r2SCAN+U predicts that CuFeSc2O5 (P-6m2, no. 187) (remark: or more) has an electron mass in the heaviest direction of 50 mₑ and a hole mass in the heaviest direction of 50 mₑ.